Simulation summary

EAM (force field) predicts that intermetallic AlCu3 (P-6m2) has an atomic volume of 13.0 Å³/atom.